DFT results

formula & system & functional & remark & adsorption energy before reaction (negative if bound) [eV] & reaction energy (from the separated reactants to the separated products) [eV] & reaction energy (from the separated reactants to the separated products, at the best site found) [eV] & reaction energy (from the separated reactants to the adsorbed products, before desorption) [eV] & desorption energy of the gaseous product [eV] \\
\hline
α-cristobalite SiO$_2$(101) at a hydroxyl coverage of 4.9 nm⁻² (one OH per silanol Si) & reaction OH* + EtOH → OEt* + H2O (surface group's replacement), 1.63 nm² supercell & r²SCAN+rVV10 & not checked against measurements & -0.89 & -0.04 & -0.12 & -0.84 & 0.80 \\